[r²SCAN+rVV10 with independent particles and HSE06's gap] Ag2CuTaTe4 in P-42m: spread of the onset of absorption between polarisations = 0.03 eV, electronic permittivity by independent particles = 8.17, limiting solar efficiency of a film 500 nm thick = 10.9 %, absorption coefficient at 589 nm = 0.00 per μm
[r²SCAN with independent particles and r²SCANh's gap] Sn4GeTe4Se in R3m, gap: own, wavelength: 589, thickness: 500: spread of the onset of absorption between polarisations = 0.08 eV, absorption coefficient at 589 nm = 79.77 per μm, limiting solar efficiency of a film 500 nm thick = 14.0 %, electronic permittivity by independent particles = 27.02
[r²SCAN with independent particles and HSE06's gap] Rb3Nb(O2)4 in I-42m, gap: HSE06, wavelength: 589, thickness: 500: spread of the onset of absorption between polarisations = 0.13 eV, absorption coefficient at 589 nm = 0.00 per μm, limiting solar efficiency of a film 500 nm thick = 0.0 %, electronic permittivity by independent particles = 2.86, Abbe number = 48.0
[r²SCAN with independent particles and r²SCANh's gap] defect zincblende Si3P4, gap: own, wavelength: 589, thickness: 500: spread of the onset of absorption between polarisations = 0.00 eV, absorption coefficient at 589 nm = 4.29 per μm, limiting solar efficiency of a film 500 nm thick = 25.9 %, electronic permittivity by independent particles = 10.85
[r²SCAN with independent particles and HSE06's gap] Ag2CuAsO4 in P1: spread of the onset of absorption between polarisations = 0.08 eV, electronic permittivity by independent particles = 5.56, limiting solar efficiency of a film 500 nm thick = 16.1 %, absorption coefficient at 589 nm = 15.75 per μm
[r²SCAN+rVV10 with independent particles and HSE06's gap] Mg3HgSe4 in P-43m, gap: HSE06, wavelength: 589, thickness: 500: spread of the onset of absorption between polarisations = 0.00 eV, absorption coefficient at 589 nm = 0.00 per μm, limiting solar efficiency of a film 500 nm thick = 15.1 %, electronic permittivity by independent particles = 5.29
[r²SCAN with independent particles and HSE06's gap] ordered Ga0.5Al0.5Sb in R3m: spread of the onset of absorption between polarisations = 0.07 eV, electronic permittivity by independent particles = 11.67, limiting solar efficiency of a film 500 nm thick = 27.9 %, absorption coefficient at 589 nm = 5.75 per μm
[r²SCAN with independent particles and HSE06's gap] LuAM (Lu4Al2O9), gap: HSE06, wavelength: 589, thickness: 500: spread of the onset of absorption between polarisations = 0.10 eV, absorption coefficient at 589 nm = 0.00 per μm, limiting solar efficiency of a film 500 nm thick = 0.0 %, electronic permittivity by independent particles = 3.37, Abbe number = 52.9
[r²SCAN with independent particles and HSE06's gap] chalcopyrite BeSnP2: spread of the onset of absorption between polarisations = 0.09 eV, electronic permittivity by independent particles = 9.50, limiting solar efficiency of a film 500 nm thick = 6.3 %, absorption coefficient at 589 nm = 0.02 per μm
[r²SCAN with independent particles and HSE06's gap] BaZnGaF7 in P2_1/c, gap: HSE06, wavelength: 589, thickness: 500: spread of the onset of absorption between polarisations = 0.18 eV, absorption coefficient at 589 nm = 0.00 per μm, limiting solar efficiency of a film 500 nm thick = 0.0 %, electronic permittivity by independent particles = 2.26, Abbe number = 103.3
[r²SCAN+U with independent particles and r²SCAN+U's gap] Zn3CoFe8O16 in Cm, gap: own, wavelength: 589, thickness: 50: spread of the onset of absorption between polarisations = 0.16 eV, absorption coefficient at 589 nm = 2.51 per μm, limiting solar efficiency of a film 50 nm thick = 6.1 %, electronic permittivity by independent particles = 5.31
[r²SCAN+U with independent particles and r²SCAN+U's gap] Cu3Nb2O8 in P-1: spread of the onset of absorption between polarisations = 0.28 eV, electronic permittivity by independent particles = 5.52, absorption coefficient at 589 nm = 1.73 per μm, limiting solar efficiency of a film 30 nm thick = 5.1 %
[r²SCAN with independent particles and r²SCANh's gap] Ag2HgSiSeS3 in Cm, gap: own, wavelength: 589, thickness: 500: spread of the onset of absorption between polarisations = 0.39 eV, absorption coefficient at 589 nm = 4.11 per μm, limiting solar efficiency of a film 500 nm thick = 23.7 %, electronic permittivity by independent particles = 6.74
[r²SCAN with independent particles and HSE06's gap] Hf2ZrN4 in Pnma: spread of the onset of absorption between polarisations = 0.19 eV, electronic permittivity by independent particles = 8.32, limiting solar efficiency of a film 500 nm thick = 14.1 %, absorption coefficient at 589 nm = 0.07 per μm
[r²SCAN with independent particles and HSE06's gap] chalcopyrite MgSiAs2 in I-42d: spread of the onset of absorption between polarisations = 0.25 eV, electronic permittivity by independent particles = 8.58, limiting solar efficiency of a film 500 nm thick = 6.7 %, absorption coefficient at 589 nm = 0.01 per μm
[r²SCAN+U with independent particles and r²SCAN+U's gap] CaFe3Ti4O12 in Im-3: spread of the onset of absorption between polarisations = 0.00 eV, electronic permittivity by independent particles = 6.28, absorption coefficient at 589 nm = 5.35 per μm, limiting solar efficiency of a film 50 nm thick = 10.0 %
[r²SCAN+U with independent particles and r²SCAN+U's gap] CuZnW2O8 in P-1: spread of the onset of absorption between polarisations = 0.31 eV, electronic permittivity by independent particles = 5.95, absorption coefficient at 589 nm = 3.29 per μm
[r²SCAN with independent particles and G0W0's gap] Ga4GeSb2Se in I-42m: spread of the onset of absorption between polarisations = 0.04 eV, electronic permittivity by independent particles = 13.43, limiting solar efficiency of a film 30 nm thick = 6.6 %, absorption coefficient at 589 nm = 27.67 per μm
[r²SCAN+U with independent particles and HSE06's gap] CuMnO2 in C2/m, gap: HSE06, wavelength: 589, thickness: 50: spread of the onset of absorption between polarisations = 0.13 eV, absorption coefficient at 589 nm = 0.00 per μm, limiting solar efficiency of a film 50 nm thick = 6.5 %, electronic permittivity by independent particles = 5.76
[r²SCAN with independent particles and HSE06's gap] AlGeO3 in P-31m, gap: HSE06, wavelength: 193, thickness: 500: spread of the onset of absorption between polarisations = 0.81 eV, absorption coefficient at 193 nm = 31.07 per μm, limiting solar efficiency of a film 500 nm thick = 0.0 %, electronic permittivity by independent particles = 3.18, Abbe number = 42.5
[r²SCAN with independent particles and HSE06's gap] ferroelectric LiTaO3 in R3c, gap: HSE06, wavelength: 589, thickness: 500: spread of the onset of absorption between polarisations = 0.12 eV, absorption coefficient at 589 nm = 0.00 per μm, limiting solar efficiency of a film 500 nm thick = 0.0 %, electronic permittivity by independent particles = 4.31, Abbe number = 31.8 [lab value: electronic permittivity 4.527 (single crystal, along c, 300 K, polarized infrared reflectivity)]
[r²SCAN with independent particles and HSE06's gap] Ca2TaMoO6 in P21/m: spread of the onset of absorption between polarisations = 0.03 eV, electronic permittivity by independent particles = 5.93, limiting solar efficiency of a film 30 nm thick = 11.6 %, absorption coefficient at 589 nm = 0.00 per μm
[r²SCAN+rVV10 with independent particles and HSE06's gap] Cu2ZnSiTeSe3 in Cm: spread of the onset of absorption between polarisations = 0.31 eV, electronic permittivity by independent particles = 8.20, limiting solar efficiency of a film 500 nm thick = 28.5 %, absorption coefficient at 589 nm = 5.38 per μm
[r²SCAN with independent particles and r²SCAN's gap] Ca2BiO2(AsO4) in Cmc2_1, gap: own, wavelength: 589, thickness: 500: spread of the onset of absorption between polarisations = 0.87 eV, absorption coefficient at 589 nm = 0.00 per μm, limiting solar efficiency of a film 500 nm thick = 0.1 %, electronic permittivity by independent particles = 3.82, Abbe number = 24.8
[r²SCAN with independent particles and HSE06's gap] 2H-WTe2 in P6_3/mmc: spread of the onset of absorption between polarisations = 0.35 eV, electronic permittivity by independent particles = 14.54, limiting solar efficiency of a film 500 nm thick = 25.2 %, absorption coefficient at 589 nm = 24.13 per μm
[r²SCAN+U with independent particles and r²SCAN+U's gap] mullite-type Bi2Fe4O9, gap: own, wavelength: 700, thickness: 200: spread of the onset of absorption between polarisations = 0.04 eV, absorption coefficient at 700 nm = 0.00 per μm, limiting solar efficiency of a film 200 nm thick = 6.6 %, electronic permittivity by independent particles = 5.33
[r²SCAN+U with independent particles and r²SCAN+U's gap] Cu3MgV4O14 in P1: spread of the onset of absorption between polarisations = 0.06 eV, electronic permittivity by independent particles = 4.80, absorption coefficient at 589 nm = 0.00 per μm, limiting solar efficiency of a film 50 nm thick = 6.4 %
[r²SCAN with independent particles and HSE06's gap] Ag2SnSeS2 in Cmc2_1, gap: HSE06, wavelength: 589, thickness: 500: spread of the onset of absorption between polarisations = 0.20 eV, absorption coefficient at 589 nm = 12.75 per μm, limiting solar efficiency of a film 500 nm thick = 31.0 %, electronic permittivity by independent particles = 7.62
[r²SCAN+U with independent particles and r²SCAN+U's gap] Ba3Mo2O8 in C2: spread of the onset of absorption between polarisations = 0.07 eV, electronic permittivity by independent particles = 4.33, absorption coefficient at 589 nm = 0.27 per μm, limiting solar efficiency of a film 30 nm thick = 2.25 %
[r²SCAN+D4 with independent particles and HSE06's gap] ScSbTe3 in Pnma: spread of the onset of absorption between polarisations = 0.11 eV, limiting solar efficiency of a film 500 nm thick = 28.9 %, electronic permittivity by independent particles = 12.66, absorption coefficient at 589 nm = 24.28 per μm
[r²SCAN with independent particles and HSE06's gap] CdBe4Te5 in I-4, gap: HSE06, wavelength: 589, thickness: 500: spread of the onset of absorption between polarisations = 0.03 eV, absorption coefficient at 589 nm = 0.00 per μm, limiting solar efficiency of a film 500 nm thick = 1.3 %, electronic permittivity by independent particles = 7.04, Abbe number = 13.0
[r²SCAN with independent particles and HSE06's gap] kesterite-type Ag2ZnGeS4: spread of the onset of absorption between polarisations = 0.20 eV, electronic permittivity by independent particles = 6.02, limiting solar efficiency of a film 30 nm thick = 4.3 %, absorption coefficient at 589 nm = 0.00 per μm